[ωB97X-D3(BJ)] pre-reaction complex of the gas-phase protolysis TiBr4 + CH3CH2OH → Ti(CH3CH2O)Br3 + HBr, multiplicity: singlet: H-Br distance (bond that the reaction forms) = 2.63 Å, H-Br Mayer bond order (bond that the reaction forms) = 0.03